Simulation summary

silanol-terminated SiO2 (α-cristobalite, (101) face) with 4.9 single ≡Si–OH sites per nm², Mg atom (in C6H18HfMgN3O; bonded to O and N, and to 2 O of the surface) of the adsorbed product of the step Mg-O-H* + Hf(NMe2)4 → Mg-O-Hf(NMe2)3* + HNMe2 (earlier: MgCp2 binds at O-H and loses Cp as CpH, then H2O replaces the grafted group's Cp with OH, releasing CpH), adsorbed at a surface density of 0.61 × 10¹⁴ per cm² / r2SCAN+rVV10 (remark: the product may have lower forms) / bond length Mg-O 1.95 Å / bond length Mg-N 2.19 Å / shortest bond length Mg-O (to the surface) 1.85 Å / longest bond length Mg-O (to the surface) 2.08 Å / height above the adsorbate-free surface's top heavy atom 0.7 Å